HfO₂ (hafnium oxide) [Pca2₁], Si_{Hf}–Oᵢ center, charge -1, spin 1/2, about C1 symmetry, nucleus: O with 1 Si at 1.77 Å and 2 Hf at 2.15 to 2.34 Å, 2.48 Å from the atom with the most spin | r²SCAN on HSE06 geometries (remark: this charge is never the stable one; the electron may be partly the host's own) | ¹⁷O quadrupole coupling constant -4.03 MHz | ∫(ρ↑ − ρ↓) dV over the atom's Voronoi cell 0.041 electrons
SiO2 [P41212], α-cristobalite structure, in tension along [110], other stresses relaxed | r²SCAN | Si-O bond length (most elongated bond of this type) under a tensile strain of 0% 1.614 Å | Si-O bond length (most elongated bond of this type) under a tensile strain of 1% 1.614 Å | Si-O bond length (most elongated bond of this type) under a tensile strain of 2.5% 1.613 Å | Si-O bond length (most elongated bond of this type) under a tensile strain of 5% 1.613 Å